{"compound": "CdZnSeTe", "space_group": "P3m1", "system": "-4.5% (0001) biaxial strain", "method": "r²SCAN+D3(BJ)+SOC", "mean atomic volume [Å³ per atom]": 27}